Simulation summary

Crystal  Case  Method  Remark  Result
a-InGaZnO (In:Ga:Zn = 1:2:1)  Zn atom (neighbours O at 1.82, 1.88 and 1.94 Å; nearest metal Ga at 2.72 Å; 3.38 Å from the defect) at an O vacancy (charge +2; the missing O was bonded to 1 In, 1 Ga and 2 Zn; nearest metals Ga at 2.5 Å, In at 2.6 Å, Zn at 2.6 Å, Zn at 3.4 Å and Ga at 3.5 Å)  DFT (r2SCAN)  such values missed their lab check; a learned potential made the glass  electric quadrupole interaction constant C_Q(⁶⁷Zn) 50.9 MHz; electric field gradient asymmetry parameter 0.67
a-InGaZnO (In:Ga:Zn = 1:1:4)  Zn atom (bonded to 4 O; 3.47 Å from the defect) at an O vacancy with one H 4.2 Å away (charge -1; as H on metal; the missing O was bonded to 1 In and 3 Zn; the metals nearest to the vacant site are Ga at 1.5 Å, In at 1.8 Å, Zn at 2.5 Å, Zn at 2.6 Å and Zn at 3.3 Å)  LAK on r2SCAN geometries  such values missed their lab check; a learned potential made the glass; metals trap two of the electrons, and in HSE06 such forms are almost never as stable as charge +1; the sign means little, as η is near 1  electric quadrupole interaction constant C_Q(⁶⁷Zn) 17.4 MHz
amorphous InGaZnO$_{4}$ cooled from the melt at 3 K/ps  Zn atom (with a share of the trapped electrons; neighbours O at 1.96, 2.21 and 2.31 Å; nearest metal Zn at 2.53 Å; 1.57 Å from the defect) at an O vacancy with one H 3.4 Å away (charge -1; as H on metal; the missing O was bonded to 2 Ga and 2 Zn; the metals nearest to the vacant site are Zn at 1.3 Å, Zn at 1.6 Å, Ga at 2.3 Å, In at 2.8 Å and Ga at 3.2 Å)  HSE06 on r2SCAN geometries  such values missed their lab check; a learned potential made the glass; it may ionize in a larger cell; metals trap two of the electrons, and in HSE06 such forms are almost never as stable as charge +1  electric quadrupole interaction constant C_Q(⁶⁷Zn) -30.8 MHz; electric field gradient asymmetry parameter 0.19
Ga-Zn-O in the amorphous phase (Ga:Zn at. ratio 1:1)  Zn atom (neighbours O at 1.91, 1.94, 1.97 and 2.47 Å; nearest metal Ga at 2.80 Å; 2.73 Å from the defect) at an O vacancy (charge +2; the missing O was bonded to 2 Ga and 1 Zn; nearest metals Ga at 2.0 Å, Ga at 2.4 Å, Zn at 2.7 Å, Ga at 3.5 Å and Ga at 3.7 Å)  DFT (r2SCAN)  such values missed their lab check; a learned potential made the glass  electric quadrupole interaction constant C_Q(⁶⁷Zn) 38.4 MHz; electric field gradient asymmetry parameter 0.47
amorphous Ga-Zn oxide (Ga:Zn = 5:1)  Zn atom (bonded to 3 O; to 4 O without the defect; 2.59 Å from the defect) at an O vacancy (charge 0; the missing O was bonded to 2 Ga and 1 Zn; nearest metals Ga at 1.6 Å, Ga at 1.7 Å, Zn at 2.6 Å, Ga at 3.0 Å and Ga at 3.3 Å)  LAK on r2SCAN geometries  such values missed their lab check; a learned potential made the glass  electric quadrupole interaction constant C_Q(⁶⁷Zn) 43.1 MHz
In-Zn-O in the amorphous phase (In:Zn at. ratio 1:5)  Zn atom (neighbours O at 1.94, 1.95 and 1.99 Å; H at 1.63 Å; nearest metal Zn at 3.00 Å; 1.64 Å from the defect) at an O vacancy holding two H (charge 0; as two H on metals; the missing O was bonded to 4 Zn; nearest metals Zn at 1.9 Å, Zn at 1.9 Å, Zn at 2.3 Å, Zn at 2.4 Å and Zn at 3.1 Å)  HSE06 on r2SCAN geometries  such values missed their lab check; a learned potential made the glass  electric quadrupole interaction constant C_Q(⁶⁷Zn) 16.3 MHz; electric field gradient asymmetry parameter 0.15
amorphous Ga-Zn oxide (Ga:Zn = 1:2)  Zn atom (bonded to 4 O; 1.92 Å from the defect) at an O vacancy (charge +2; the missing O was bonded to 4 Zn; nearest metals Zn at 1.9 Å, Zn at 2.1 Å, Zn at 2.4 Å, Zn at 3.0 Å and Zn at 3.3 Å)  DFT (r2SCAN)  such values missed their lab check; a learned potential made the glass  electric quadrupole interaction constant C_Q(⁶⁷Zn) 29.6 MHz; electric field gradient asymmetry parameter 0.40
In-Zn-O in the amorphous phase (In:Zn at. ratio 1:3)  Zn atom (bonded to 4 O at 1.90 to 2.03 Å) (the highest in coupling of 4 such), defect-free, melt-quenched sample 5  r2SCAN with semicore states  such values missed their lab check; a learned potential made the glass  electric quadrupole interaction constant C_Q(⁶⁷Zn) 35.3 MHz